{"formula": "gaseous CHF2CN", "case": "name: difluoroacetonitrile", "xc": "binary-encounter-Bethe (BEB) theory on G0W0 levels//ωB97X-D3(BJ)", "remark": "not checked against measurements", "total ionisation cross section σ_ion for 200 eV electrons [Å²]": 6.32, "total ionisation cross section σ_ion for 500 eV electrons [Å²]": 4.05, "total ionisation cross section σ_ion for 1000 eV electrons [Å²]": 2.55}